## aluminum arsenide (F-43m), Si substituting for Al at the As core of a 30° Shockley partial, Burgers vector 1/6⟨112⟩, line along ⟨110⟩, glide plane (111), core structure: glide set, with its core atoms paired along the line, one defect per 16.1 Å of line
r²SCAN results
shortest interatomic distance from Si in the bulk crystal (charge state +1): 2.39 Å
Lowdin charge of Si, bulk defect in charge state +1: 0.41 e